DFT results

With SCAN, we obtain for MgGeF6 (space group P-31c, #163) a calculated smallest direct gap of 6.832 eV.

With PBEsol, we obtain for CSi4 (space group Imm2, #44) (+4.5% biaxial strain in the (001) plane) a volume of 16.2 Å³/atom.